Computed values

compound  symmetry  method  result
MgCu2Au  Pmmn  r²SCAN  imaginary part of the interband dielectric function at 3 eV 5.9; imaginary part of the interband dielectric function at 5 eV 4.0
Hf(HPO3)2  P-3, no. 147  r2SCAN+rVV10 shifted to the HSE06 gap  n(E ⊥ c) at 589 nm 1.72; n (E ∥ c, λ = 589 nm) 1.66
Ca2FeTa2O8  C2/c, no. 15  HSE  computed bandgap energy 3.38 eV
C6H10O3N2·H2O  P1  r2SCAN+rVV10  m_h* at 2° from [110] 1.5 m0; m_h* at 10° from [101] 21 m0; m_h* at 22° from [1−1−1] 28 m0